Calculated properties

[r2SCAN+rVV10] P₄Se₅ (P2₁, monoclinic): shear modulus = 5 GPa, E = 13 GPa
[r2SCAN] antiperovskite Y₃AlC(210) surface: surface energy per unit area = 1.51 J m-2
[r2SCAN+D4, for the best-conducting or the mean polarisation] Sc4SbTe3 (I4/mmm) (remark: above a zero of ε1 at 1.47 eV that is too damped to count): first plasmon energy Ep (best-conducting or mean polarisation) = 16.47 eV
[r2SCAN] Sr₂ZnWO₆ (P2₁/c, monoclinic): D_calc = 6.92 g/cm^3, energy relative to competing phases = -5 meV per atom, cohesive energy Ec = 5.72 eV per atom
[r2SCAN] LiCu2Se2 (P-3m1): shear modulus = 18 GPa, E = 49 GPa
[HSE06] Mg₁₄HgZnO₁₆ (P4/mmm, tetragonal): calculated band gap = 3.04 eV
[optB86b-vdW] Y₃C (Immm, orthorhombic): formation energy per atom = -0.22 eV per atom
[G₀W₀@r2SCAN] CaB₂C₆ (Fmm2, orthorhombic): calculated G0W0+SOC direct band gap = 1.04 eV, calculated energy of the minimum direct gap above Eg in G₀W₀ with SO coupling = 0.00 eV
[r2SCAN] AgCuMgSiS₄ (Pc, monoclinic): magnetic moment per atom = 0.00 Bohr magnetons per atom
[Boltzmann equation in r2SCAN+rVV10] ordered Mg₀.₄Cd₀.₆Se (I4̄m2, tetragonal): off-diagonal share of the lattice thermal conductivity at 300 K from r2SCAN Boltzmann transport = 2.24 %, κL,max/κL,min at 300 K (r2SCAN, BTE) = 1.36, lowest principal lattice thermal conductivity at 300 K from the phonon Boltzmann equation with r2SCAN force constants = 3.84 W/(m K), r2SCAN Boltzmann-equation mean phonon linewidth relative to frequency at 300 K = 1.54 %, orientation-averaged phonon thermal conductivity at 300 K from r²SCAN Boltzmann transport calculations = 4.76 W/(m K), average lattice thermal conductivity at 300 K for a grain size of 20 nm (r2SCAN+rVV10) = 1.52 W/(m K)
[r2SCANh] Dy2Mo3O12 (P-421m): electronic contribution to the dielectric constant = 3.14, lowest optical phonon frequency at Γ = 38 cm-1, highest phonon frequency at Γ with the non-analytical term correction = 1027 cm-1
[r2SCAN] Ti3Co5 (Im-3m): formation energy per atom = -0.24 eV per atom
[r2SCAN+rVV10] GdSbTe3 (R3m) (remark: the magnetic order is undecided): magnetic moment per atom = 0.00 Bohr magnetons per atom
[r2SCAN+U] Fe₂O(PO₄) (Pnma, orthorhombic): D_calc = 4.13 g/cm^3, energy relative to competing phases = 1 meV per atom [expt.: density = 4.18 g/cm³ (single crystal, direct density measurement)]
[r2SCAN] Pd6Si (Cmcm): D_calc = 10.71 g/cm^3, energy relative to competing phases = 44 meV per atom, cohesive energy Ec = 4.49 eV per atom, D(EF) = 0.45 per eV per atom
[r2SCAN+rVV10] CuAl₂AsSe₂(001) surface (I4̄m2, tetragonal): ionization energy = 4.97 eV
[r2SCANh] Zn₂Al₂S₅ (P2₁, monoclinic): volume = 20.8 Å3/atom
[HSE06] Gd₃Y₁₃O₂₄ (P1, triclinic): calculated direct band gap = 5.54 eV, calculated band gap including spin-orbit coupling = 5.50 eV
[r2SCAN] LaMnPN (P4/nmm, tetragonal): ωp,mid/ωp,max (principal values) = 1, α_sol (flat surface) = 61 %, visible light transmittance of a film 10 nm thick = 38 %, Q_LSP (−ε′/ε″) at 633 nm = 0.00, optical reflectance for 633 nm light = 38 %, reflectance difference between polarizations at 633 nm = 4 points
[Boltzmann equation in r2SCAN+U] RaCuZnF₇ (P2₁/c, monoclinic) (remark: without scattering by spins): r2SCAN+U Boltzmann-transport phonon thermal conductivity anisotropy factor (highest/lowest direction) at T = 300 K = 1.14, κ_lat along the lowest-conductivity axis (T = 300 K, BTE, r²SCAN+U) = 1.74 W/(m K), average κ_lat (r2SCAN+U, 300 K) = 1.84 W/(m K)
[HSE06 with spin-orbit coupling] Tl₈S₃Cl₂ (C2/m, monoclinic): offset of the lowest direct bandgap above the fundamental bandgap (HSE06 hybrid functional with spin–orbit interaction) = 0.05 eV, HSE06 band gap reduction due to spin-orbit coupling = 0.08 eV
[r2SCAN+rVV10] RbY₃Te₄ (P6₃/mmc, hexagonal): calculated band gap = 0.00 eV
[r2SCAN with independent particles and HSE06's gap] P₂O₅ (Fdd2, orthorhombic): Abbe number (νd) = 83.9, polarization anisotropy of the absorption onset = 0.36 eV, ε∞ (IPA) = 2.47, maximum theoretical power conversion efficiency (PCE) of a solar absorber layer 500 nm thick = 0.0 %, optical absorption coefficient α at 589 nm = 0.00 per μm
[r2SCAN] Li₃AuTl₂ (P4/mmm, tetragonal): shear modulus = 21 GPa, E = 53 GPa
[r2SCAN] YGaN₂ (Pna2₁, orthorhombic): calculated band gap = 2.87 eV
[r2SCAN, from the optical spectrum] Sr2Pt2In (C2/c): ħω_p (Drude) = 2.41 eV
[linear response in r2SCAN] D023-ZrGa3 (I4/mmm): electron-phonon coupling strength from r²SCAN with any correction for spin-orbit interaction = 0.26
[G₀W₀@r2SCAN] ZrGeSb (P4/nmm): G0W0 electron lifetime at 2 eV = 14.3 fs, inelastic mean free path (IMFP) of 2 eV electrons from G₀W₀ = 7.1 nm, inelastic mean free path (IMFP) of 5 eV electrons from G₀W₀ = 1.1 nm, hot-hole lifetime at 2 eV (G0W0) = 6.2 fs, hole λ_inel (2 eV, G₀W₀) = 3.16 nm
[PBEsol] ZrGeTe (P4/nmm, tetragonal): electrical resistivity due to phonon scattering at 300 K along the least resistive direction = 24.95 micro-ohm cm, ratio of the largest to the smallest principal resistivity = 4.52, ρph(77 K) from Ziman's resistivity formula = 4.95 micro-ohm cm, relative temperature coefficient of the electron-phonon resistivity, d(ln ρ)/dT, at 300 K = 0.364 % per K, Drude relaxation time at 300 K = 18.9 fs, plasma frequency (PBEsol) = 2.77 eV
[r2SCAN] YRh3B2 (P6/mmm): shear modulus = 114 GPa, E = 293 GPa
[r2SCAN] RbY(SeO3)2 (Pnma): D_calc = 4.04 g/cm^3, energy relative to competing phases = -35 meV per atom, cohesive energy Ec = 4.63 eV per atom
[HSE06] CaGa₂Ge₂O₈ (P1̄, triclinic): calculated direct band gap = 5.13 eV, calculated band gap including spin-orbit coupling = 5.13 eV